Computed values

the surface step Zr(C2H5)Br3* + H* → ZrBr3* + C2H6* on the Al-terminated (110) surface of D0_23 ZrAl3 was studied in rev-vdW-DF2, where its Zr-C distance in the transition state (breaking bond) equals 2.44 Å, its C-H distance in the transition state (forming bond) equals 1.51 Å, its magnitude of the transition state's imaginary frequency (rigid slab) equals 905 cm-1, its net Bader charge on the adsorbate in the transition state equals -1.32 e and its zero-point correction to the forward barrier equals 0.00 eV.